Within GGA-PBEsol, a neutral selenium antisite on the palladium site (Se_Pd) (site 2 of 3) in Pd3AgSe6 [R3] (40-atom supercell) is found to have a density of states within about 0.4 eV of the Fermi level of 0.475 states/eV per atom.
Within DFT-LDA, Tl2GeF6 [P-3m1] is found to have a calculated smallest direct gap of 4.542 eV.
A 2D sheet of ordered BiSbSe1.5Te1.5 was studied in HSE06 hybrid DFT, where its electron affinity equals 4.85 eV.
Within r2SCAN meta-GGA, the ordered In0.2Ga0.8Sb (100) surface [Imm2] (film thickness 6.6 Å) is found to have an ionization potential of 4.82 eV.
Within HSE06 hybrid DFT, the (10-10) surface of Hf6GaSb2 [P-62m] (19.4 Å film) is found to have a work function of 3.79 eV.
Within GGA-PBEsol, the Co4Pt5Ni (110) surface [P4/mmm] (film thickness 3.8 Å) is found to have a work function of 5.33 eV.
Within GFN1-xTB (tight binding), Ge7C [P-43m] is found to have a density of states within about 0.4 eV of the Fermi level of 0.137 states/eV per atom, a shear modulus (Hill average) of 36.51 GPa, a Young's modulus (Hill average) of 95.66 GPa, a highest zone-centre vibration of the computed cell of 311.0 cm⁻¹, an energy of mixing from C and Ge in the Fd-3m structure of 428.7 meV/atom and a Poisson's ratio (Hill average) of 0.310.
A neutral niobium vacancy (V_Nb) (site 2 of 3) in TiNbO4 [Cm] (36-atom supercell, elemental reference states) was studied in MACE-MPA-0 (machine-learned potential), where its formation energy equals 1.67 eV.
Cd substituting for In in Sc2InAlC [P4/mmm] (1 in 6) was studied in r²SCAN+SOC, where its density of states within about 0.4 eV of the Fermi level equals 0.281 states/eV per atom.
Within r2SCAN meta-GGA, the (001) surface of Pt2NiCu3 [I41/amd] (5.5 Å film) (remark: doubtful: the cells may be in different spin or electronic states, so their differences needn't come from the stated change) is found to have a work function of 5.16 eV.
The (101) surface of SrCoZnP [P4/nmm] (3.5 Å film) was studied in HSEsol (remark: doubtful), where its work function equals 4.02 eV.
Within r2SCAN meta-GGA, Sr3Au4Al2 [C2/m] is found to have a density of states within about 0.2 eV of the Fermi level of 0.539 states/eV per atom.
Within HSEsol+SOC, the Cs2GeF2Cl4 (100) surface [I4/mmm] (film thickness 7.0 Å) is found to have a calculated band gap of 4.95 eV.
A germanium-for-gallium substitution (Ge_Ga) in a sheet of GaAlSe3 (1/6 substitution) was studied in r2SCAN meta-GGA (remark: doubtful), where its electron affinity equals 4.82 eV.
Within HSE06 hybrid DFT, CaMg2SbAs [P3m1] is found to have a calculated band gap of 1.56 eV.
Within r2SCAN meta-GGA, the (010) surface of Y6Bi3TeSe2 [C2/m] (19.2 Å film) is found to have a density of states within about 0.2 eV of the Fermi level of 0.470 states/eV per atom.
Within HISS, Nb substituting for Ta in Ta2WVS8 [P-6m2] (1 in 6) is found to have a largest spin moment on one atom of 1.210 μB.
Within GGA-PBEsol, Cd2In2O5 [R3m] is found to have a bulk modulus of 132 GPa.
A mercury-for-zinc substitution (Hg_Zn) (site 2 of 2) in Zn3Ta2O8 [C2/c] (1/6 substitution) was studied in GGA-PBEsol, where its substitution energy equals 2.78 eV.
Within GW (G0W0 from r²SCAN), Cd5Zn2STe6 [P1] is found to have a calculated widest gap near the Fermi level of 1.522 eV and a calculated gap between filled and empty levels of 1.522 eV.
Within TM, a copper-for-zinc substitution (Cu_Zn) (site 2 of 2) in HgZn2Te3 [Cc] (1/12 substitution) (remark: doubtful: it includes the strain energy of another functional's geometry) is found to have a substitution energy of 1.10 eV.
A neutral nickel vacancy (V_Ni) in PtPdNi2 [P4/mmm] (32-atom supercell, elemental reference states) was studied in r2SCAN meta-GGA (remark: doubtful: it includes the strain energy of another functional's geometry), where its formation energy equals 0.92 eV.
LiLa2NbO6 [P21/c] was studied in SevenNet-l3i5+D3(BJ) (machine-learned potential), where its bulk modulus equals 103 GPa.
Pt2Ni3 [I4/mmm] was studied in HSEsol, where its magnetic moment equals 0.66 μB/atom.
Within vdW-DF-cx, Fe6GaGe [Fm-3m] is found to have a magnetic moment of 1.66 μB/atom.
La5Ag4Zn [P4/mmm] was studied in HSE06 hybrid DFT, where its calculated band gap equals 0.00 eV.
the ZrCoNiSn (110) surface [F-43m] (film thickness 6.6 Å) was studied in DFT-LDA, where its work function equals 4.19 eV.
Cs3HSe2O8 [C2/m] was studied in HSE06 hybrid DFT, where its calculated band gap equals 6.11 eV.
The (10-10) surface of ZrRuAl [P-62m] (8.4 Å film) was studied in r²SCAN+SOC, where its work function equals 3.81 eV.
the Rb2MgClBr3 (100) surface [Immm] (film thickness 5.0 Å) was studied in HSE06 hybrid DFT, where its mean distance to the nearest neighbour equals 2.791 Å, its distance between the film's outermost nuclei equals 3.412 Å and its shortest distance between two atoms equals 2.374 Å.
Hf6Zn5CoN2 [Ima2] (middle pair) was studied in r2SCAN meta-GGA, where its shortest distance between the two Co atoms equals 4.277 Å.
Mn substituting for In in InSb [P3m1] (1 in 18) was studied in r2SCAN meta-GGA (remark: doubtful: the moment doesn't fit the electron count, so bands are partly filled on this k-mesh), where its net spin moment of the cell equals 4.5 μB and its largest spin moment on one atom equals 4.367 μB.